First-principles data

compound & symmetry & functional & relative coherence contribution to the lattice thermal conductivity at 300 K (BTE, r2SCAN) [%] & κ$_{L}$ anisotropy (max/min) at 300 K from the r²SCAN phonon BTE & κ$_{lat}$ along the lowest-conductivity axis (T = 300 K, BTE, r²SCAN) [W/mK] & r2SCAN BTE mode-averaged phonon linewidth normalized by frequency at 300 K [%] & direction-averaged lattice thermal conductivity κ$_{L}$ at 300 K from dispersion-corrected r2SCAN [W/mK] \\
\hline
BaSrMgP$_{2}$ & Cmc2$_{1}$ & Boltzmann equation in r²SCAN+rVV10 & 4.03 & 2.35 & 1.67 & 1.66 & 2.83 \\